Calculated properties

(2×1)-reconstructed Si₀.₅Ge₀.₅(100) surface with each dimer atom terminated by one fluorine atom, etch step (*GeF)(*Si)2SiF + HF(g) → (*Si)2SiF2 + *GeHF (HF breaking the Si-Ge dimer bond), at the Si that starts bonded to F at 1.60, Si at 2.35, Si at 2.36 and Ge at 2.47 Å, whose 2.47 Å bond breaks, 1.22 nm² cell / HSE06-D3(BJ)//r2SCAN+rVV10 with a ωB97M-V cluster correction (remark: r2SCAN+rVV10 missed its lab check on barriers; one random arrangement of the alloy) / activation barrier (from the adsorbed state) 1.45 eV
amorphous Ga₂O₃, O atom (bonded to 3 Ga; 1.62 Å from the defect) at interstitial H (charge +1; as a hydroxyl; nearest metals Ga at 2.4 Å, Ga at 2.4 Å, Ga at 2.6 Å, Ga at 2.7 Å and Ga at 3.4 Å) / r2SCAN (remark: not checked against measurements; a learned potential made the glass; without the cell's charged background, about 0.2 eV higher per unit of positive charge; with the core hole its sign may differ) / initial-state O 1s binding-energy shift (relative to its element's mean in the defect-free film) -0.39 eV / initial-state O 1s binding-energy shift (relative to the same atom without the defect) 0.20 eV
isolated Pd adatom on single-layer WSe₂ / transition-state theory on HSE06//r2SCAN+rVV10 with r2SCAN+rVV10's prefactor (remark: the same calculation in r2SCAN+rVV10 missed its lab check on barriers) / rate per path of hopping in the easiest direction (25 °C) 6.7e+08 s⁻¹ / rate per path of hopping in the easiest direction (100 °C) 4e+09 s⁻¹ / rate per path of hopping in the easiest direction (250 °C) 3e+10 s⁻¹ / rate per path of hopping in the easiest direction (400 °C) 9.4e+10 s⁻¹
tetragonal SrTiO3 (space group I4/mcm), Mo on Ti's site, charge +1, spin 1/2, about C1 symmetry, nucleus: Ti with 6 O at 1.89 to 2.02 Å, 3.92 Å from the atom with the most spin / PBEsol on HSE06 geometries (remark: some of the distortion may be the host's own) / net spin on the atom (in its Voronoi cell) 0.058 electrons
an extra Y atom in hydrogenated amorphous silicon, with 10% H, charge +1, mean over cells / r2SCAN+rVV10 on r2SCAN geometries (remark: not checked against measurements; a learned potential made the glass; a saddle is unconfirmed; the glass settles at the lowest site, which raises the barrier) / barrier to migrate 10 Å from its lowest site 2.26 eV
the aqueous cleavage of the Si-N bond of Si(NH2)3-NH2 (a cluster model of silicon nitride) by H3PO4, 2 further explicit waters, etchant at 1 mol/L, associative path / ωB97M-V/C-PCM//B3LYP-D4 (remark: this method missed its lab check; the change with temperature is unreliable; ωB97M-V's Si-N barriers are far below those from measured etch rates) / log10 of the Eyring rate per bond in s⁻¹ (80 °C, 1 mol/L of etchant) 6.7 / log10 of the Eyring rate per bond in s⁻¹ (160 °C, 1 mol/L of etchant) 8.2
shorted metal-ferroelectric-metal structure of Pca2_1 HfO₂(001) with Rh(110) as top and bottom electrodes, 8 cation planes thick, fcc Rh strained to fit the film, abrupt single-domain model, polarization counted from cubic fluorite, polarized from bottom to top, with one O moved from the film's outermost layer into the electrode at the top interface, one per 79 Å², neutral cell / LDA on r2SCAN+rVV10 geometries (remark: the same calculation in r2SCAN+rVV10 missed its lab check; includes a slide or shear of the stack) / energy to move that O into the electrode 3.68 eV
WN (space group Pm-3m), S migration by the interstitial mechanism, at rest S takes a site of N and pushes that atom out / r2SCAN+rVV10 on rescaled r2SCAN geometries (remark: not checked against measurements; the lowest interstitial has a host atom off its site, which may take a high barrier to reach; in the undisturbed crystal it would dissolve less, bind to vacancies more strongly and perhaps move faster; a lower path may have been missed) / migration barrier for diffusion in three dimensions (without zero-point energy) 4.76 eV / migration barrier for diffusion in three dimensions (with zero-point energy from r2SCAN) 4.73 eV
amorphous Ga-Zn oxide (Ga:Zn = 1:2), Zn atom (bonded to 4 O; 2.87 Å from the defect) at interstitial H (charge -1; as H on metal; nearest metals Ga at 1.7 Å, Zn at 1.7 Å, Ga at 2.6 Å, Zn at 2.9 Å and Zn at 3.3 Å) / r2SCAN (remark: such values missed their lab check; a learned potential made the glass; usually not the lowest form at this charge) / quadrupole coupling C_Q of ⁶⁷Zn -13.0 MHz / field-gradient asymmetry η 0.48
zinc-blende ZnTe, Sb atom occupying a Zn lattice site (SbZn), net spin 0 μB at charge +1 and 1 μB at charge 0 / r2SCAN (remark: such energies were too low in their lab check) / vertical photoionization energy (electron release from charge 0) 1.33 eV / vertical emission energy if radiative (hole capture at charge 0) 0.47 eV
SiF₂I₂* → SiFI₂* + F* on Si/Ti-terminated Ti₅Si₃(0001) / harmonic transition-state theory on optB88-vdW//rev-vdW-DF2 (remark: the same calculation in rev-vdW-DF2 missed its lab check on barriers; the program warned about an electronic state; an adsorbate has partly split; the barrier may be too low, as DFT didn't follow the whole path; it probably has a faster way to split) / log10 of the forward rate constant in s⁻¹ (200 °C) 10.1 / log10 of the forward rate constant in s⁻¹ (300 °C) 10.6 / log10 of the forward rate constant in s⁻¹ (400 °C) 10.9
clean Si(001)-(2×1) surface with P as the topmost atomic layer, neutral S atom on Si's site, 2.36 nm² cell / r2SCAN+rVV10 (remark: the dopant has lost some of that site's bonds) / mean length of the S atom's bonds to the host (in the fourth atomic layer (between the dimer rows)) 2.23 Å